Simulation summary

- trigonal In2SiSTe2 (space group P3m1, no. 156): HSE06 bulk modulus B 25 GPa
- W2IrPt (space group Pmmm): HSE06 (remark: doubtful: it includes the strain energy of another functional's geometry) ΔE (vs. Pmm2 phase) 39.29 meV atom⁻¹
- LaTa2Ir2 (space group I4/mmm): PBEsol ΔH_f -0.5 eV per atom
- PtZn2Al (space group Pmmn): r2SCAN resistivity ρ at 300 K 11 micro-ohm cm